Compound	Space group	System	Functional	Remark	Result
PdPtTi<sub>6</sub>	No. 200	under biaxial strain of +0.75% in the (110) plane	PET-OMat-S (machine-learned potential)	-	strain energy 1.042 meV/atom; mean biaxial stress (tension positive) 1.422 GPa
Au4Cu2Ga	I4/mmm	-	r²SCAN-L	doubtful: it includes the strain energy of another functional's geometry	E<sub>form</sub> -0.03 eV per atom